Simulation summary

Formula; Space group; Case; Functional; Remark; Result
fluorite-type PtSn2; -; antimony incorporated on the platinum sublattice (Sb(Pt)), 1 in 8; DFT (LDA); doubtful; electronic density of states near the Fermi level (within about 0.4 eV) 0.503 states/eV per atom
orthorhombic Y2ZnAl; Amm2; neutral yttrium self-interstitial (Y(i)), 24-atom cell; BEEF-vdW; -; electronic density of states near the Fermi level (within about 0.4 eV) 0.917 states/eV per atom
AmOBr; -; sheet; PBEsol+U; doubtful; electronic density of states near the Fermi level (within about 0.4 eV) 0.001 states/eV per atom
trigonal La3Se2S; P-3m1; neutral vacancy on the lanthanum sublattice (V(La)) (next to 3 S and 3 Se), 24-atom cell; DFT-r2SCAN; -; electronic density of states near the Fermi level (within about 0.4 eV) 0.509 states/eV per atom
Ti2Mo2AlC3; P3m1; N substituting for C (site 6 of 6), 5.56% N; DFT-PBEsol; -; electronic density of states near the Fermi level (within about 0.4 eV) 0.425 states/eV per atom
Sc4SbTe3; Pmm2; -; HISS; -; electronic density of states near the Fermi level (within about 0.4 eV) 0.395 states/eV per atom
hexagonal V4GaC3; P63/mmc; boron incorporated on the carbon sublattice (B(C)) (site 1 of 2), 5.56% B; r2SCAN+D3(BJ); -; electronic density of states near the Fermi level (within about 0.4 eV) 0.396 states/eV per atom
tetragonal HfRhPtAl; I-4m2; -; r2SCAN+D3(BJ)-ATM+SOC; -; electronic density of states near the Fermi level (within about 0.4 eV) 0.267 states/eV per atom
tetragonal ZrTaIr2; P4/mmm; neutral zirconium-on-tantalum antisite (Zr(Ta)), 32-atom cell; DFT-PBEsol; -; electronic density of states near the Fermi level (within about 0.4 eV) 0.773 states/eV per atom
rhombohedral Sc4Rh2CoZn; R-3m; titanium incorporated on the scandium sublattice (Ti(Sc)) (next to 1 Co, 4 Rh, 6 Sc and 3 Zn), 1 in 16; DFT-r2SCAN; -; electronic density of states near the Fermi level (within about 0.4 eV) 0.510 states/eV per atom
HfGaS; P4/nmm; neutral Ga vacancy, 24-atom cell; r2SCAN+SOC; -; electronic density of states near the Fermi level (within about 0.4 eV) 0.292 states/eV per atom
rhombohedral CoNi2Al4; R-3m; iron incorporated on the nickel sublattice (Fe(Ni)), 1 in 8; HSEsol; -; electronic density of states near the Fermi level (within about 0.4 eV) 0.240 states/eV per atom
monoclinic LaPd6Te2; Cm; neutral palladium-on-tellurium antisite (Pd(Te)) (5-fold site), 36-atom cell; SOGGA; -; electronic density of states near the Fermi level (within about 0.4 eV) 0.547 states/eV per atom
monoclinic HfZr6Ti5Fe2Se4; Cm; -; DFT-PBEsol; -; "electronic density of states near the Fermi level (within about 0.4 eV) 0.810 states/eV per atom; excess enthalpy over a mechanical mixture of P31m Hf3Zr3FeSe2 and P31m Zr3Ti3FeSe2 13.40 meV per atom"
rhombohedral LaFe2Si; R3m; neutral vacancy on the silicon sublattice (V(Si)), 32-atom cell; DFT-PBEsol; -; "electronic density of states near the Fermi level (within about 0.4 eV) 0.909 states/eV per atom; DOS spin polarization near E_F 6.52 %; max. atomic spin moment m_s 1.390 Bohr magnetons"
tetragonal W3Mo; P4/mmm; neutral molybdenum-on-tungsten antisite (Mo(W)) (next to 4 Mo and 4 W), 32-atom cell; optB88-vdW; -; electronic density of states near the Fermi level (within about 0.4 eV) 0.550 states/eV per atom
W2Mo2GeSi7; P4mm; neutral W-on-Mo antisite (next to 1 Ge and 9 Si), 48-atom cell; DFT-HSE06; -; electronic density of states near the Fermi level (within about 0.4 eV) 0.074 states/eV per atom
Zr2GaN; R3m; neutral N vacancy, 28-atom cell; r2SCAN+D3(BJ); -; electronic density of states near the Fermi level (within about 0.4 eV) 0.508 states/eV per atom
monoclinic Ni2Al9; P21/c; -; DFT (LDA); -; electronic density of states near the Fermi level (within about 0.4 eV) 0.328 states/eV per atom
monoclinic Pd3Bi2S2; C2/m; -; DFT-HSE06; -; electronic density of states near the Fermi level (within about 0.4 eV) 0.235 states/eV per atom
orthorhombic Mg2PtPd; Cmmm; gold incorporated on the platinum sublattice (Au(Pt)), 1 in 8; DFT-PBEsol; -; electronic density of states near the Fermi level (within about 0.4 eV) 0.258 states/eV per atom
trigonal RhCu2Al3; P-3m1; neutral aluminum-on-rhodium antisite (Al(Rh)), 36-atom cell; DFT-r2SCAN; -; electronic density of states near the Fermi level (within about 0.4 eV) 0.241 states/eV per atom
B11 TiAg; -; gold incorporated on the titanium sublattice (Au(Ti)), 1 in 16; DFT-r2SCAN; -; electronic density of states near the Fermi level (within about 0.4 eV) 0.607 states/eV per atom
hexagonal Y5Ir3; P63/mcm; tantalum incorporated on the yttrium sublattice (Ta(Y)) (14-fold site), 1 in 20; DFT-r2SCAN; -; electronic density of states near the Fermi level (within about 0.4 eV) 0.707 states/eV per atom